CoC₁₄N₂H₁₈O₅ (Pm), Cl(O) (site 1 of 5), site fraction 1/5 / DFT-HSE06 (remark: doubtful) / calculated largest gap near E_F 1.780 eV
YB₂C₂ (I4/mcm), Ta(Y), site fraction 1/8 / HISS / DOS within ~0.4 eV of E_F 0.129 states/eV per atom
FeZn₂Ga₆ (P-62m) / PET-OMat-S (machine-learned potential) / mean atomic volume 16 A^3/atom
HfZr₃CN₃ (P4mm), Pb(Zr) (next to 6 N), site fraction 1/12 / DFT-r2SCAN / substitution energy 6.8 eV
Sn3Ge2 (F222) / DFT-PBEsol / DOS within ~0.4 eV of E_F 0.098 states/eV per atom
Ga2AlInTeSeS2 (Cm) / rev-vdW-DF2 / ρ 4.399 g cm⁻³ / ⟨d_NN⟩ 2.494 Å / a-axis lattice constant 32.99 Å / b 3.865 Å / lattice constant c 6.665 Å / β (conventional cell) 101.3 °
PdAgSn₄ (P4/mmm), In(Sn), site fraction 1/16 / DFT-r2SCAN / a-axis lattice constant 4.647 Å / lattice constant c 6.655 Å / avg. dopant–NN distance (10 neighbors) 3.109 Å / change in average atomic volume -0.553 %
AuAg14Bi (Amm2), neutral Ag vacancy (site 2 of 7), 32-atom cell / HSE03 / DOS within ~0.4 eV of E_F 0.270 states/eV per atom
V₄Mo₅ (C2/m) / DFT-PBEsol / DOS within ~0.4 eV of E_F 0.683 states/eV per atom
Ti3Cu2 (I4/mmm) / PET-MAD-S 1.6 (machine-learned potential) (remark: without LO-TO splitting) / top zone-centre optical mode 272 cm-1
Ga₃Al₃PSb₅ (Pmm2), neutral Al(Ga) (site 2 of 3), 24-atom supercell, referenced to the pure elements / LAK (remark: doubtful: it includes the strain energy of another functional's geometry) / energy of formation -0.1 eV
germanium nitride (I4₁/amd), Fe(Ge) (4-fold site), site fraction 1/12 / DFT-r2SCAN / total magnetic moment per cell 4 μ_B / maximum local spin moment 3.510 μ_B
Zr₂TaGe₆ (C222), (001) surface, 6.9 Å slab / DFT-HSE06 (remark: doubtful: it includes the strain energy of another functional's geometry) / surface energy per unit area 1.7 J/m²
Mg3BN3 (P4/mmm) / HISS / calculated largest gap near E_F 1.827 eV / calculated energy separation between the highest filled and lowest empty states 1.827 eV
In3NP2 (Imm2), (100) surface, 7.9 Å film / r2SCAN+D3(BJ)-ATM / CBM depth below vacuum 4.2 eV
TaW₄Ir₅ (P4/mmm), (110) surface, 7.8 Å slab / r2SCAN+rVV10 / DOS within ~0.2 eV of E_F 0.870 states/eV per atom
Nb₃WC₄ (R-3m), (11-20) surface, 7.8 Å slab / HSE12 / work function Φ 3.9 eV
Y₃ScRu₆Ni₂ (R3m) / MACE-MPA-0 (machine-learned potential) / Hill shear modulus 46.01 GPa / polycrystalline Young's modulus (Hill) 125.1 GPa / highest zone-center phonon frequency of the computed cell 257.4 cm-1 / formation energy referenced to the R-3m phases of Sc₂Ru₃Ni and Y₂Ru₃Ni 4.798 meV per atom / Poisson's ratio from the Hill-averaged bulk and shear moduli 0.360 / polycrystalline longitudinal sound velocity 5.008 km/s
MnGaAl₂ (I4/mmm), (100) surface, 3.7 Å slab / SOGGA (remark: doubtful: it includes the strain energy of another functional's geometry) / surface energy per unit area 1.7 J/m²
AgInSbS₄ (Imma) / DFT-r2SCAN / mean atomic volume 23 A^3/atom
Ca₃Pt₂In₃ (P-62m), (10-10) surface, 6.4 Å slab / HSEsol (remark: doubtful) / DOS within ~0.2 eV of E_F 0.611 states/eV per atom
CaY6Se8 (Fm-3m), neutral B interstitial, 60-atom cell / r2SCAN+rVV10 (remark: doubtful) / DOS within ~0.4 eV of E_F 0.325 states/eV per atom
Nb₂Au₃ (I4/mmm), (110) surface, 6.1 Å slab / DFT-HSE06 / calculated band gap 0.0 eV
BaSr2Zn, (110) film, about 8 Å thick (on the ordered crystal's own axes), with K for the outermost Ba / optB88-vdW / work function Φ 1.3 eV
K₄Na₂AsBi (P-6m2), Se(Bi), site fraction 1/4 / BLYP / calculated energy separation between the highest filled and lowest empty states 0.000 eV
Ti₄Co₃ (P6₃/m), (0001) surface, 6.3 Å slab / DFT-r2SCAN / surface energy per unit area 2.3 J/m²
TlSe-type KInS₂, (101) surface, 12.6 Å slab / PBEsol+D3 / CBM depth below vacuum 2.5 eV
Ga₈Te₄SeS₃ (Pm), neutral Gaᵢ, 32-atom supercell, referenced to the pure elements / HSE06+D3(BJ) (remark: doubtful: it includes the strain energy of another functional's geometry) / energy of formation 1.6 eV
calcium nitride hydride (Fd-3m), (110) surface, 8.8 Å slab / WC / CBM depth below vacuum 1.4 eV
CaYPd₆ (P4/mmm), neutral V(Pd) (next to 2 Ca, 8 Pd and 2 Y), 32-atom supercell / DFT-r2SCAN / DOS within ~0.4 eV of E_F 0.598 states/eV per atom
Ti₅Si (R32) / DFT-HSE06 / DOS within ~0.2 eV of E_F 0.468 states/eV per atom
Ag₂CrO₂, (10-10) surface slab, thickness of about 10 Å, with substitution of the outermost Ag by Na / DFT-PBEsol / ⟨d_NN⟩ 2.033 Å / vertical distance between the top and bottom atoms 9.416 Å / nearest-neighbor distance between a substituted site and the rest of the film 2.186 Å